DFT results

BEEF-vdW predicts that tetragonal Pd₅Hf₃ in P4/mmm, #123 (remark: without LO-TO splitting) has an ω_max(Γ) of 176 cm^-1.
SevenNet-l3i5 (machine-learned potential) gives MgSc2O4 in Cmce (remark: without LO-TO splitting) an ω_max(Γ) of 668 cm^-1.
PBEsol gives monoclinic Ta₅Sc in C2/m, #12 (remark: without LO-TO splitting) an ω_max(Γ) of 219 cm^-1.
PET-MAD-S 1.6 (machine-learned potential) predicts that trigonal Ge₂MgSSe₂ in P3̄m1, #164 (remark: without LO-TO splitting) has an ω_max(Γ) of 275 cm^-1.
MACE-MPA-0 (machine-learned potential) predicts that Ba2SrRuSe6 in R-3 (remark: without LO-TO splitting) has an ω_max(Γ) of 208 cm^-1.
AM05 predicts that orthorhombic RbCs₃OI₂ in Immm, #71 (remark: without LO-TO splitting) has an ω_max(Γ) of 215 cm^-1.
BEEF-vdW predicts that monoclinic Zn₂BaCs₂Se₄ in C2/m, #12 (remark: without LO-TO splitting) has an ω_max(Γ) of 220 cm^-1.
MACE-MPA-0 (machine-learned potential) predicts that orthorhombic Cu₇Pt₃ in Amm2, #38 (remark: without LO-TO splitting) has an ω_max(Γ) of 223 cm^-1.
SevenNet-0 (machine-learned potential) predicts that monoclinic AuSi₄P₂ in C2/m, #12 (remark: without LO-TO splitting) has an ω_max(Γ) of 425 cm^-1.
PET-OMAD-S (machine-learned potential) predicts that monoclinic BiSnY₄S₂ in P2/m, #10 (remark: without LO-TO splitting) has an ω_max(Γ) of 264 cm^-1.
PET-OMat-S (machine-learned potential) gives cubic Ni₅U in F4̄3m, #216 (biaxially strained by +4.5% in the (111) plane) (remark: without LO-TO splitting) an ω_max(Γ) of 373 cm^-1.
SevenNet-0 (machine-learned potential) gives orthorhombic GaIn₄PAs₄ in Imm2, #44 (remark: without LO-TO splitting) an ω_max(Γ) of 296 cm^-1.
PET-MAD-S 1.6 (machine-learned potential) gives rhombohedral Zr₂Hf₂N₃ in R3m, #160 (remark: without LO-TO splitting) an ω_max(Γ) of 549 cm^-1.
HSE06 predicts that cubic PtTlF₃ in Pm3̄m, #221 (remark: without LO-TO splitting) has an ω_max(Γ) of 400 cm^-1.
MACE-MPA-0 (machine-learned potential) gives cubic IrCoRu₆ in Pm3̄, #200 (remark: without LO-TO splitting) an ω_max(Γ) of 315 cm^-1.
SevenNet-l3i5 (machine-learned potential) predicts that tetragonal V₃Nb in P4/nmm, #129 (remark: without LO-TO splitting) has an ω_max(Γ) of 234 cm^-1.
MACE-MPA-0 (machine-learned potential) gives Sc2Rh4Zn2B in I4/mmm (remark: without LO-TO splitting) an ω_max(Γ) of 520 cm^-1.
r2SCAN gives gamma-AlTi (+2.25% uniaxial deformation along [110], cell otherwise fixed) (remark: without LO-TO splitting) an ω_max(Γ) of 307 cm^-1.
WC gives cubic NiPdScMg in F4̄3m, #216 (remark: without LO-TO splitting) an ω_max(Γ) of 301 cm^-1.
PET-MAD-S 1.6 (machine-learned potential) predicts that hexagonal MgSiB₄ in P6/mmm, #191 (remark: without LO-TO splitting) has an ω_max(Γ) of 863 cm^-1.
MACE-MPA-0 (machine-learned potential) predicts that monoclinic MnCrV₈ in C2/m, #12 (remark: without LO-TO splitting) has an ω_max(Γ) of 297 cm^-1.
PET-OMat-S (machine-learned potential) predicts that tetragonal NiRh₄Hf₃ in P4/mmm, #123 (remark: without LO-TO splitting) has an ω_max(Γ) of 183 cm^-1.
PET-OMAD-S (machine-learned potential) gives orthorhombic Zr₆Sc₂AsP₃ in Amm2, #38 (remark: without LO-TO splitting) an ω_max(Γ) of 328 cm^-1.
LDA gives monoclinic Sn₂MgBr₆ in C2/m, #12 (remark: without LO-TO splitting) an ω_max(Γ) of 295 cm^-1.
PET-OMAD-S (machine-learned potential) predicts that In4Sb3PS4 in Cm (remark: without LO-TO splitting) has an ω_max(Γ) of 308 cm^-1.
PBEsol predicts that orthorhombic Sn₂Fe in Fddd, #70 (remark: without LO-TO splitting) has an ω_max(Γ) of 221 cm^-1.
PET-OMat-S+D3(BJ) (machine-learned potential) gives orthorhombic HgAu₂SiS₂Se₂ in Fmm2, #42 (remark: without LO-TO splitting) an ω_max(Γ) of 464 cm^-1.
PBEsol gives monoclinic SnKH in P2₁/m, #11 (remark: without LO-TO splitting) an ω_max(Γ) of 1456 cm^-1.
PBEsol gives MnPd2PtNi4 in P4/mmm (remark: without LO-TO splitting) an ω_max(Γ) of 263 cm^-1.
MEAM (force field) gives Cr3Ni5 in Cmmm (remark: without LO-TO splitting) an ω_max(Γ) of 260 cm^-1.
PET-OMAD-S (machine-learned potential) gives tetragonal TaLi₃Se₄ in I4̄2m, #121 (remark: without LO-TO splitting) an ω_max(Γ) of 310 cm^-1.
PET-OMat-S (machine-learned potential) gives monoclinic AgAuSi₄P₄ in P2/c, #13 (remark: without LO-TO splitting) an ω_max(Γ) of 479 cm^-1.